Computed values

- ZrSnS3Se (space group Pmn21, #31), atomically thin sheet, 2-layer-thick film: r2SCAN+D3(BJ)-ATM (remark: doubtful) electron affinity χ 6.2 eV
- MgPdAuZn intermetallic (space group F-43m, #216), (110) slab, 11.1 Å slab: r2SCAN meta-GGA mean distance to the closest neighbouring atom 2.672 angstrom, z_max − z_min of the slab's atomic positions 9.189 angstrom, smallest interatomic separation 2.604 angstrom
- chalcopyrite CdSnAs2 (space group I-42d, #122), substitutional molybdenum impurity at the tin site, substituted fraction x = 1/8: r2SCAN meta-GGA total magnetization of the cell 2 μB, maximum spin magnetic moment on a single atom 1.387 μB
- Ta2O5 (space group Cmmm), Nb substituting for Ta, 1 in 8: GGA-PBEsol substitution energy 0.5 eV